According to r2SCAN, monoclinic In4P2AsSb [Cm, no. 8] has a cell length a of 7.484 Å, a b-axis length of 4.323 Å and a c-axis lattice parameter of 28.48 Å.

At the r2SCAN level, monoclinic In4Ga4N7As [Pm, no. 6] shows a cell length a of 6.016 Å, a b-axis length of 3.398 Å, a c-axis lattice parameter of 11.44 Å and an interaxial angle β in the conventional cell of 90.34 °.

At the PBEsol level, Co replacing Mo (Co_Mo) in wolframite-type nickel molybdate (1 in 4) shows a cell length a of 4.394 Å, a b-axis length of 5.454 Å, a c-axis lattice parameter of 4.861 Å, a ⟨d⟩ from the doped site to its 6 NNs of 1.896 Å and a volume change per atom of -5.224 %.

At the r2SCAN level, orthorhombic HfNb2TiO8 [Pmm2, no. 25] shows a cell length a of 3.892 Å, a b-axis length of 4.001 Å and a c-axis lattice parameter of 9.690 Å.

According to r2SCAN, monoclinic Sc2Cu10Ga13Si [Cm, no. 8] has a cell length a of 9.776 Å, a b-axis length of 8.723 Å and a c-axis lattice parameter of 9.785 Å.

At the r2SCAN level, V3Te [Pm-3n] shows a cell length a of 4.883 Å.

At the r2SCAN level, monoclinic TaNbAsP [Cm, no. 8] shows a cell length a of 12.07 Å, a b-axis length of 3.387 Å, a c-axis lattice parameter of 6.790 Å, a theoretical density of 9.469 g/cm³, a mean NN distance of 2.561 Å and an interaxial angle β in the conventional cell of 106.3 °.

At the r2SCAN level, CaCu4Sb2 [P42/mnm] shows a cell length a of 7.849 Å, a c-axis lattice parameter of 4.124 Å, a theoretical density of 7.031 g/cm³, a mean NN distance of 2.650 Å and a Sb–neighbour distance averaged over the 6 closest atoms of 2.648 Å.